Computed values

A sheet of Bi1 In1 S1 (C2/m) (thickness of 5 layers) was studied in vdW-DF-cx, where its ionization energy equals 4.87 eV. Within HISS, the (110) face of Al3 Mg1 Ru2 (P4/mmm) (8.7 Å thick film) (remark: doubtful: it includes the strain energy of another functional's geometry) is found to have a surface energy of 1.98 J m-2. Within HISS, the (110) face of inverse Heusler Fe$_{2}$CoAl (4.0 Å thick film) is found to have a calculated band-gap energy of 0.00 eV. Bismuth replacing sulfur (next to 3 Pt) in a sheet of Pt3 S2 Se6 V1 (1 out of 6) was studied in HISS (remark: doubtful: the moment doesn't fit the electron count, so bands are partly filled on this k-mesh), where its calculated largest energy gap near the Fermi level equals 0.779 eV, its calculated E$_{LUMO}$ − E$_{HOMO}$ equals 0.000 eV, its total spin magnetic moment of the cell equals 2.982 μ_B and its highest spin magnetic moment among all atomic sites equals 1.308 μ_B. Within r2SCAN+rVV10, arsenic replacing cobalt in full-Heusler MnCo$_{2}$Ge (1 out of 16) is found to have a DOS near E$_{F}$ (about ±0.4 eV) of 0.359 states/eV per atom, a spin polarization P close to the Fermi level of 39.04 %, a total spin magnetic moment of the cell of 42.11 μ_B and a highest spin magnetic moment among all atomic sites of 3.345 μ_B. A neutral cobalt vacancy in Al4 Co2 Ni1 Pt1 (R$\bar{3}$m) (32 atoms/cell) was studied in r2SCAN+rVV10 (remark: doubtful), where its DOS near E$_{F}$ (about ±0.4 eV) equals 0.249 states/eV per atom, its spin polarization P close to the Fermi level equals 9.60 %, its total spin magnetic moment of the cell equals 7.677 μ_B and its highest spin magnetic moment among all atomic sites equals 1.316 μ_B. Within r²SCAN, aluminum replacing gallium (next to 4 Co and 4 Fe) in Co3 Fe1 Ga4 (P4/mmm) (6.25% Al substitution) (remark: doubtful) is found to have a DOS near E$_{F}$ (about ±0.4 eV) of 0.474 states/eV per atom, a spin polarization P close to the Fermi level of -16.10 %, a total spin magnetic moment of the cell of 12.27 μ_B and a highest spin magnetic moment among all atomic sites of 2.644 μ_B. The (10$\bar{1}$1) face of Ag1 Bi6 In12 (R$\bar{3}$) (16.2 Å thick film) was studied in HSE (remark: doubtful: it includes the strain energy of another functional's geometry), where its surface energy equals 0.29 J m-2. Within r²SCAN, Li substituting for Pd (13-fold site) in Pd3Ge (I4/mcm) (1 in 24) is found to have an a-axis length of 5.423 Å, a unit-cell edge length c of 8.062 Å, an avg. dopant–NN distance (13 neighbors) of 2.781 Å and a ΔV/V (per-atom volumes) of -0.433 %. Within HISS+SOC, the (010) face of In1 N1 O1 Zn1 (Pmc2$_{1}$) (17.4 Å thick film) is found to have a calculated band-gap energy of 1.56 eV. Arsenic replacing germanium in Ge2 Ir1 Ni1 Si2 (R$\bar{3}$m) (1 out of 8) was studied in revTPSS (remark: doubtful: it includes the strain energy of another functional's geometry), where its substitution energy E$_{sub}$ equals 0.16 eV. Within GGA-PBEsol, gallium replacing nickel (4-fold site) in Mo3 Ni2 O8 (P6$_{3}$mc) (1 out of 4) is found to have a total spin magnetic moment of the cell of 5 μ_B and a highest spin magnetic moment among all atomic sites of 1.443 μ_B. Within r²SCAN, Sc2GeSe (R-3m) is found to have a volume per atom of 20.9 Å³/atom. A neutral indium vacancy (8-fold site) in In4 Sc1 Y3 (P4/mmm) (32 atoms/cell) was studied in r²SCAN, where its mean outward relaxation of the nearest neighbours around the defect equals -0.066 Å and its maximum atomic displacement in the host lattice equals 0.102 Å. Within DFT-LDA, lead replacing niobium in wolframite-type InNbO$_{4}$ (1 out of 4) (remark: doubtful: it includes the strain energy of another functional's geometry) is found to have a substitution energy E$_{sub}$ of 8.87 eV. In6 Mg1 Sn2 (P$\bar{3}$m1) was studied in GGA-PBEsol, where its volume per atom equals 25.4 Å³/atom. Within GAM, a sheet of F2 O1 Pt1 (Pca2$_{1}$) (thickness of 2 layers) is found to have an ionization energy of 8.96 eV. The (10$\bar{1}$1) face of Mo5 Ta2 (R$\bar{3}$m) (3.8 Å thick film) was studied in PET-OMat-S (machine-learned potential), where its surface energy equals 2.87 J m-2. B2 Co1 Fe1 (Amm2) was studied in GGA-PBEsol, where its magnetic moment equals 0.16 μB per atom. Within MS2, K2TaNbO6 (Fm-3m) (remark: doubtful: it includes the strain energy of another functional's geometry) is found to have an E$_{form}$ of -2.63 eV atom⁻¹. Within r²SCAN, Ag1 Sc2 Zn1 (P4/mmm) is found to have a DOS near E$_{F}$ (about ±0.4 eV) of 0.754 states/eV per atom. Within r2SCAN+SOC, silicon replacing arsenic in As2 Mg1 Pd7 Te2 (I4/mmm) (1 out of 4) is found to have a DOS near E$_{F}$ (about ±0.4 eV) of 0.402 states/eV per atom. Ag1 Fr3 K2 Sb2 (R$\bar{3}$m) was studied in TASK, where its CBM effective mass equals 0.25 m_0. Within r²SCAN, aluminum replacing mercury (site 3 of 3) in Cd4 Hg3 Mg1 S8 (P3m1) (1 out of 9) (remark: doubtful) is found to have a total spin magnetic moment of the cell of 0.333 μ_B and a highest spin magnetic moment among all atomic sites of 0.027 μ_B.